Compound & System & Theory & Remark & Energy change on moving the solute from a substitutional site in bulk Mo to the segregation site [eV] \\
\hline
scandium solute at the Σ9 (114)[1-10] coincidence-site-lattice symmetric tilt boundary in bcc molybdenum & substitutional at a Mo site 2.6 Å from the GB plane, one solute per 0.84 nm² & r²SCAN & this method missed its lab check & -0.03 \\